{"compound": "La2Pd3Sn5", "space_group": "Ibam", "method": "r²SCAN", "mean atomic volume [Å^3/atom]": 24}